Calculated properties

We ran RPBE on diffusion of N atoms along the Σ5 (210) symmetric tilt grain boundary ([001] tilt axis) in bcc Mo (remark: the same calculation in r2SCAN missed its lab check) and found that its energy change on segregation from the lowest-energy site in bulk Mo (negative if energetically favourable) is -2.06 eV.